Calculated properties

Calculations on the reaction O-H* + AlCl3 → O-AlCl2* + HCl (first ligand exchange) on OH-terminated α-cristobalite SiO2(101), 4.9 single SiOH/nm² (1.63 nm² slab cell) with r2SCAN+rVV10 (remark: this method missed its lab check on barriers; a lower path may exist) yield an activation barrier from the adsorbed state of 0.60 eV, an apparent activation energy (TS relative to the separated reactants) of -1.11 eV, a reverse reaction barrier relative to the adsorbed product state of 0.58 eV and an effective energy barrier including the desorption step (largest climb from any state to any later state) of 0.60 eV. With rev-vdW-DF2//r2SCAN+rVV10, we obtain for the etch step (*O)2(*SiH)SiH + HCl(g) → (*O)(*SiH)SiHCl + *OH (HCl breaking the Si-O back bond; O inserted in two of its back bonds) on Si(100)-(2×1), with one H on each dimer atom (1.18 nm² cell) (remark: r2SCAN+rVV10 missed its lab check on barriers) an energy barrier from the adsorbed reactants to the transition state of 0.54 eV, an E(TS) − E(separated reactants) of 0.25 eV, an energy barrier for the reverse reaction of 0.48 eV and an overall reaction barrier, taken as the greatest climb from any state to one after it of 0.57 eV. With r2SCAN+rVV10, we obtain for the reaction CF3C2H4SH → C3H4F3S* + H* (by S-H scission) on amorphous HfO2 with 6.7 OH/nm² (lateral cell area: 1.19 nm²) (remark: this method missed its lab check on barriers; one patch of a glass that a learned potential made) an Ea from the adsorbed state of 0.14 eV and an apparent barrier (transition state vs. separated reactants) of -1.04 eV. Calculations on the etch step F2(g) → F (on a further Ge) + F (on its neighbour Ge and a further Ge), with the surface's Ge-Ge parted (the first reaction of F2 near the Si-Ge back bond of (*Ge)2SiF2; once the site has reacted with 1 F2) on (100)-(2×1) Si0.5Ge0.5 with one F on each dimer atom (at a site where one Ge atom starts bonded to Si at 2.37, Ge at 2.43, Ge at 2.44, Ge at 2.44 Å, 1.22 nm² cell) with r2SCAN+rVV10 (remark: this method missed its lab check on barriers; another bond may react more easily; one random arrangement of the alloy) yield an intrinsic activation energy (relative to the adsorbed reactant) of 0.05 eV, an energy of the transition state relative to the isolated reactants of -0.19 eV, an energy barrier for the back reaction of 4.49 eV and an overall activation barrier (maximum energy increase from any state to a subsequent one) of 0.05 eV.